Simulation summary

r2SCAN+rVV10 gives monoclinic C10H8O6Pb (No. 15) an energy offset between the first and second valence bands of 0.00 eV.
r2SCAN meta-GGA gives tetragonal Zn3P2 an energy offset between the first and second valence bands of 0.00 eV.